Calculated properties

| Crystal | Symmetry | Case | Theory | Remark | Result |
|---|---|---|---|---|---|
| freestanding (1̄11)-oriented monoclinic Hf₀.₅Zr₀.₅O₂ (P21/c) thin film with a thickness of 6 cation layers | - | Hf and Zr in alternate planes, bare, doped with 1 N for O and 1 F for O per 44 Å² cell, dopants in the second cation layer | PBEsol on r²SCAN+rVV10 geometries | not checked against measurements | solution energy (taking up HF and NH3 and giving off H2O) 1.444 eV per N; change on doping in the vacuum-level step (face near the dopants minus far face) 0.08 eV |
| rhombohedral LaAlO3 | R-3c | interstitial Mo | r²SCAN with HSE06 band edges | a lower state may be missing; less sure for a partly filled d or f shell; r2SCAN misplaces the host's 4f levels; a charge may not be stable; the host's gap may be too narrow | transition level above valence band (-1/-2) 5.27 eV; transition level below conduction band (-1/-2) 0.05 eV |
| gas-phase reaction CoHF → Co + HF | - | - | transition-state theory on CCSD(T)//PBE0-D3(BJ) | not checked against measurements; a large T1 diagnostic; the program warned about an electronic state | log10 of the high-pressure rate constant in s⁻¹ (200 °C) -12.1; log10 of the high-pressure rate constant in s⁻¹ (300 °C) -7.5; log10 of the high-pressure rate constant in s⁻¹ (400 °C) -4.4 |
| amorphous Ga-Zn-O with Ga:Zn = 1:1 | - | O atom (bonded to 4 Zn; 3.11 Å from the defect) at an O vacancy with one H 2.8 Å away (charge -1; as H on metal; the missing O was bonded to 2 Ga and 1 Zn; the metals nearest to the vacant site are Ga at 1.5 Å, Zn at 1.9 Å, Ga at 2.1 Å, Zn at 3.3 Å and Ga at 3.4 Å) | LAK on r²SCAN geometries | such values missed their lab check; a learned potential made the glass; metals trap two of the electrons | quadrupole coupling C_Q of ¹⁷O -1.94 MHz |
| atomic O adsorbed on Ru(0001) precovered with 1.3 cod per nm² | - | 1.59 nm² cell, cod: 1,5-cyclooctadiene | r²SCAN+rVV10//rev-vdW-DF2 | the same calculation in rev-vdW-DF2 missed its lab check on clean surfaces; the clean surface's cell may differ in width | change in adsorption energy from the clean surface (positive if weaker) 0.06 eV |
| the gas-phase dissociation InCl2(iPr-amd)⁺ → InCl2 + iPr-amd⁺ (rearranged) | - | iPr-amd: N,N'-diisopropylacetamidinato | ωB97M-V//ωB97X-D3(BJ) | not checked against measurements | dissociation energy at 0 K 1.32 eV |
| bulk Ni | Fm-3m | etch reaction Ni(s) + 3 CO(g) → Ni(CO)3(g) | rev-vdW-DF2//r²SCAN+rVV10 | not checked against measurements | overall reaction energy per atom removed -1.52 eV |
| dissociation of adsorbed SiF₃N(CH₃)₂ into adsorbed SiF₂N(CH₃)₂ and F on Ni/Si-terminated NiSi(010) (b < a < c setting) | - | - | rev-vdW-DF2 | not checked against measurements | reaction energy (each species adsorbed separately) -1.15 eV |
| amorphous phase of InGaZnO₄ | - | reaction Ga-O + NH3 → Ga-NH2 + H-O of one molecule with one Ga-O bond, TS, representative 1.84 Å bond, attacked Ga with 4 O neighbours, leaving O with 2 Ga + 1 Zn neighbours at 115° and 122° to the bond | r²SCAN+rVV10 | a learned potential made the glass; other bonds change too; the attacked bond doesn't fully break | imaginary wavenumber with the rest of the glass held still 584 cm-1; distance from the attacked Ga to the leaving O 1.95 Å; distance from the attacked Ga to the molecule's N 2.61 Å; distance from the molecule's N to the transferred H 1.48 Å; distance from the leaving O to the transferred H 1.12 Å |
| ligand redistribution TiH₃Cl(g) + BH₃(g) → TiH₄(g) + BH₂Cl(g) | - | - | PBE0-D3(BJ)//ωB97X-D3(BJ) | not checked against measurements | reaction enthalpy at 298 K 113.5 kJ/mol |
| a Ge dangling bond (backed by two Si and one Ge) near the interface of SiO2 on relaxed Si0.5Ge0.5(001) | - | 0.9 Å into the Si0.5Ge0.5 from interface 1, total charge 0, reaction: Ge• + H2 → Ge-H + H | LC-ωPBE | one path at one site in one model; the same calculation in HSE06 missed its lab check | reaction energy from separated reactants to separated products 1.12 eV |
| wurtzite AlN | #186 | C substituting for N adjacent to Sc substituting for Al, charge +3, atom: Sc with 3 N at 2.03 to 2.09 Å and 1 C at 2.38 Å, part of the defect | PBEsol ΔSCF on r²SCAN geometries | such values missed their lab check, which had only other elements; an unsure alignment | core-level Sc 2p binding-energy shift (relative to Sc on Al's site at charge 0) 1.73 eV |
| the reaction Al(C2H5)F* → Al(C2H5)* + F* on Al-terminated NiAl(100) | - | - | rev-vdW-DF2 | this method missed its lab check | activation barrier from the adsorbed reactant 0.38 eV |
| bilayer of H-WSTe (Te-W-S from the bottom) on H-WSTe (S-W-Te from the bottom) in AbA BcB stacking | - | sites labeled bottom to top, uppercase for anions and lowercase for cations | DFT-LDA | not checked against measurements | interlayer spacing between the facing atomic planes 3.528 Å; electrostatic potential step (vacuum above minus below) -21.1 mV; interlayer shear mode of rigid layers 14.8 cm-1; interlayer breathing mode of rigid layers 23.6 cm-1; splitting of the top two valence bands at K 51 meV; mean electrostatic potential at the upper layer's atoms minus the lower's -15.6 mV |
| amorphous In-Ga-O with In:Ga = 3:1 | - | O atom (of a hydroxyl; neighbours In at 2.29 Å (which has 6 O), In at 2.40 Å (6 O), In at 2.44 Å (6 O); H at 0.981 Å; 0.98 Å from the defect) at interstitial H (charge +1; as a hydroxyl; nearest metals In at 2.5 Å, In at 2.7 Å, In at 2.9 Å, In at 3.2 Å and In at 3.3 Å) | r²SCAN ΔSCF | a learned potential made the glass; without the cell's charged background, about 0.2 eV higher per unit of positive charge | core-level O 1s binding-energy shift (relative to its element's mean in the defect-free film) 1.35 eV |
| a-In–Ga–Zn–O with cation ratio In:Ga:Zn = 4:2:3 | - | In atom (bonded to 4 O; 3.45 Å from the defect) at an O vacancy (charge +2; the missing O was bonded to 2 In, 1 Ga and 1 Zn; nearest metals In at 2.1 Å, Zn at 2.3 Å, Ga at 2.5 Å, In at 2.7 Å and In at 3.4 Å) | HSE06 on r²SCAN geometries | such values missed their lab check, which had only other elements; a learned potential made the glass | quadrupole coupling C_Q of ¹¹⁵In -124 MHz |